First-principles data

| compound | space group | functional | remark | energy of mixing from KNa2YCl6 and KNa2YBr6 in the R3 structure [meV/atom] |
|---|---|---|---|---|
| triclinic KNa$_{2}$YBrCl$_{5}$ | P1 | HSEsol | doubtful: it includes the strain energy of another functional's geometry | -0.907 |
| triclinic KNa$_{2}$YBr$_{5}$Cl | P1 | PBEsol | - | -1.371 |
| KNa2YBr3Cl3 | P1 | HSEsol | doubtful: it includes the strain energy of another functional's geometry | 1.892 |